First-principles data

Formula, Space group, Case, Method, Remark, Result
Fe2MoAl, "Fm-3m, no. 225", -, r2SCAN + SOC, -, magnetic anisotropy constant -0.034 MJ/m³; magnetic anisotropy energy -0.0056 meV per magnetic atom
EuCoF6, P-1, -, r2SCAN+U, -, distance to the next valence band of its spin 0.09 eV
Yb2SnTaO6, "C2/m, no. 12", -, HSE, -, calculated band gap 0.2 eV
Rb2ThF6, P-62m, holes, HSE06 + SOC, "The holes are so heavy that they may hop rather than move in bands, which the calculation assumes", Seebeck coefficient at 300 K (doping 1e+18 per cm³) 761 μV/K; Seebeck coefficient at 300 K (doping 1e+19 per cm³) 563 μV/K; Seebeck coefficient at 300 K (doping 1e+20 per cm³) 364 μV/K; Seebeck coefficient at 300 K (doping 1e+21 per cm³) 169 μV/K